First-principles data

Q: What does r2SCAN give for Ir3Ge2 in No. 63?
A: The CIE L* is 76, the colour parameter a* is 0.00, the colour coordinate b* is -1 and the C* value in CIELAB color space is 1.

Task: estimate the r²SCAN+rVV10 result for Ag2SnSe2 in C2/c.
Answer: CIE L* 78, colour parameter a* -1, colour coordinate b* 6 and C* value in CIELAB color space 6

Q: What does r2SCAN give for Y6As3P2Se in No. 12?
A: The CIE L* is 65, the colour parameter a* is -1, the colour coordinate b* is 0.00 and the C* value in CIELAB color space is 1.

Task: estimate the r2SCAN result for Mg3ZnGa3 in C2/m.
Answer: CIE L* 85, colour parameter a* -3, colour coordinate b* -7 and C* value in CIELAB color space 7